trigonal tellurium(11-20) (space group P3121, no. 152), outermost layer Te, subsurface 2 Te, from the bulk band edges by DFT-HSE06 -> CBM depth below vacuum 4.4 eV [measured: Te (P3121): electron affinity 4.6 eV]